compound  symmetry  method  Frohlich coupling (hole)  Frohlich coupling (electron)
MgSnN2  Pna21  DFT-r2SCAN  1.1  0.43
melilite-type Pr2Be2GeO7  -  DFT-r2SCAN  5.5  2.0
β-Ba2TiO4  -  DFT-r2SCAN  6.4  3.8
SrZn2As2  P-3m1  DFT-r2SCAN  0.48  0.43